Computed values

Within r2SCAN+rVV10, K2PdBr4 (P4/mmm) is found to have a bulk modulus B_0 of 15 GPa.
La2MnSb4 (P-4m2) was studied in r2SCAN+rVV10, where its bulk modulus B_0 equals 60 GPa.
Within r2SCAN+rVV10, CuYPbS₃ (Pnma) is found to have a bulk modulus B_0 of 64 GPa.
Within r²SCAN, Pd₅Li₂Si (Cmcm) is found to have a bulk modulus B_0 of 120 GPa.
GaZn₂Co₄Ge (R3̄m) was studied in r²SCAN, where its bulk modulus B_0 equals 164 GPa.
Within r2SCAN+rVV10, Bi₂OS₂ (P4/nmm) is found to have a bulk modulus B_0 of 72 GPa.
Within GGA-PBEsol, ZrVP (Pnma) is found to have a bulk modulus B_0 of 193 GPa.
Within r2SCAN+rVV10, ZrNi3As2 (C2/m) is found to have a bulk modulus B_0 of 179 GPa.
In₂Pd₃P (Cmcm) was studied in r²SCAN, where its bulk modulus B_0 equals 125 GPa.
WMg₃₁C₄₈ (Cm) was studied in r²SCAN, where its bulk modulus B_0 equals 119 GPa.
V5SiC2 (I4/mcm) was studied in DFT-LDA, where its bulk modulus B_0 equals 273 GPa.
Within r²SCAN, V₃HfC (Pnma) is found to have a bulk modulus B_0 of 202 GPa.
Within r2SCAN+rVV10, wurtz-stannite GaCd₂AgS₄ is found to have a bulk modulus B_0 of 66 GPa.
Within r2SCAN+U, MoTaO₅ (C2/c) is found to have a bulk modulus B_0 of 206 GPa.
arsenopyrite-type FeAsTe was studied in r2SCAN+rVV10, where its bulk modulus B_0 equals 123 GPa.
VSrKO₄ (P2₁2₁2₁) was studied in r²SCAN, where its bulk modulus B_0 equals 64 GPa.
Within r²SCAN, LaGaSe2 (Pm) is found to have a bulk modulus B_0 of 62 GPa.
Within r2SCAN+rVV10, Sc2BiTe (P63/mmc) is found to have a bulk modulus B_0 of 68 GPa.
Within r²SCAN, YGa (Pm-3m) is found to have a bulk modulus B_0 of 69 GPa.
SnCuAsTe (R3m) was studied in r2SCAN+rVV10, where its bulk modulus B_0 equals 60 GPa.
Within r²SCAN, Nb4AlGeC2 (P-6m2) is found to have a bulk modulus B_0 of 191 GPa.
GaPt₂Ca₂ (C2/c) was studied in r²SCAN, where its bulk modulus B_0 equals 84 GPa.
Al₂Mn (P4/mmm) was studied in r²SCAN, where its bulk modulus B_0 equals 92 GPa.
VAg₃S₄ (P4̄3m) was studied in r2SCAN+rVV10, where its bulk modulus B_0 equals 27 GPa.
GdRuO4 (C2/c) was studied in r2SCAN+rVV10, where its bulk modulus B_0 equals 170 GPa.
Within r²SCAN, MnZrHf₄Sb₂ (I4/mcm) is found to have a bulk modulus B_0 of 118 GPa.
Within r²SCAN, BiPd₄₀Mg₈Sb₇ (I4/mmm) is found to have a bulk modulus B_0 of 139 GPa.
Within r²SCAN, Mo₈Eu₄BaCs₃O₃₂ (F222) is found to have a bulk modulus B_0 of 50 GPa.
Within r²SCAN, CoPt7N16 (R-3) is found to have a bulk modulus B_0 of 305 GPa.
ZrHf₅N₄ (C2/m) was studied in r2SCAN+rVV10, where its bulk modulus B_0 equals 216 GPa.
RbVO3 (Pbcm) was studied in r2SCAN+rVV10, where its bulk modulus B_0 equals 34 GPa. In the lab, it shows a bulk modulus of 42.9 GPa (single crystal, isothermal, linear P-V fit, single-crystal XRD).
La6FeSn2 (P-62m) was studied in r²SCAN, where its bulk modulus B_0 equals 45 GPa.